Simulation summary

Task: estimate the r2SCAN meta-GGA result for Sc4Rh2Zn [R-3m, No. 166].
Answer: wavelength (dip in reflectance) 440 nm and reflectance (dip in reflectance) 38 %

Q: What does r2SCAN meta-GGA give for Zr8Pd3Au [P4/mmm, No. 123]?
A: The wavelength (dip in reflectance) is 480 nm and the reflectance (dip in reflectance) is 58 %.

Task: estimate the r2SCAN meta-GGA result for BaCaPt2Sn2 [P-3m1, No. 164].
Answer: wavelength (dip in reflectance) 600 nm and reflectance (dip in reflectance) 40 %

Q: What does r2SCAN meta-GGA give for ScTiPt2Cu2Al2 [P-4m2, No. 115]?
A: The wavelength (dip in reflectance) is 400 nm and the reflectance (dip in reflectance) is 38 %.

Task: estimate the r2SCAN meta-GGA result for LaNbRu2 [P4/mmm, No. 123].
Answer: wavelength (dip in reflectance) 440 nm and reflectance (dip in reflectance) 52 %

Task: estimate the r2SCAN meta-GGA result for HfRh4Zn2Ge [P4/mmm].
Answer: wavelength (dip in reflectance) 650 nm and reflectance (dip in reflectance) 47 %

Q: What does r2SCAN meta-GGA give for LuCu6O8 [Fm-3m]?
A: The wavelength (dip in reflectance) is 540 nm and the reflectance (dip in reflectance) is 19 %.

Task: estimate the r2SCAN meta-GGA result for Co3Cu [R-3m, No. 166].
Answer: wavelength (dip in reflectance) 420 nm and reflectance (dip in reflectance) 57 %

Task: estimate the r2SCAN meta-GGA result for Fe3Zn4 [I4/mmm].
Answer: wavelength (dip in reflectance) 460 nm and reflectance (dip in reflectance) 49 %

Q: What does r2SCAN+rVV10 give for SrScAs [P4/nmm, No. 129]?
A: The wavelength (dip in reflectance) is 620 nm and the reflectance (dip in reflectance) is 19 %.

Task: estimate the r2SCAN meta-GGA result for Sc2AuSi [Amm2].
Answer: wavelength (dip in reflectance) 660 nm and reflectance (dip in reflectance) 51 %

Task: estimate the r2SCAN meta-GGA result for Mg2Ir3Al9 [Cmcm, No. 63].
Answer: wavelength (dip in reflectance) 440 nm and reflectance (dip in reflectance) 44 %

Task: estimate the r2SCAN meta-GGA result for ScCoRhSn [F-43m, No. 216].
Answer: wavelength (dip in reflectance) 610 nm and reflectance (dip in reflectance) 43 %

Task: estimate the r2SCAN meta-GGA result for YRhZn [P-62m, No. 189].
Answer: wavelength (dip in reflectance) 620 nm and reflectance (dip in reflectance) 54 %

Q: What does r2SCAN meta-GGA give for Y4SnGe2 [I-42d, No. 122]?
A: The wavelength (dip in reflectance) is 450 nm and the reflectance (dip in reflectance) is 38 %.

Task: estimate the r2SCAN meta-GGA result for Ca5Pt2Au2 [Cmce, No. 64].
Answer: wavelength (dip in reflectance) 410 nm and reflectance (dip in reflectance) 29 %